Q-phase sodium niobate, Vac(O)⁰ (site 2 of 4), 40-atom supercell; GGA-PBEsol; calculated gap between filled and empty levels: 0.000 eV